Computed values

DFT (PBEsol) run on β-NaBH4 [P42/nmc, #137] finished: average volume per atom = 8.8 Å^3/atom
r2SCAN, Reuss's bound at 300 K run on YAl2 [Fd-3m] finished: bulk modulus B0 = 82 GPa; vs expt.: bulk modulus = 80 GPa